Calculated properties

CsPbScCl$_{6}$ [P312] | r2SCAN+rVV10 | mean Bader charge on cesium atoms: 0.90 e | mean Bader charge on lead atoms: 1.35 e | mean Bader charge on scandium atoms: 2.02 e | mean Bader charge on chlorine atoms: -0.71 e
Pd$_{2}$VSe$_{4}$ [C2/m] | r²SCAN | mean Bader charge on palladium atoms: 0.24 e | mean Bader charge on vanadium atoms: 1.33 e | mean Bader charge on selenium atoms: -0.45 e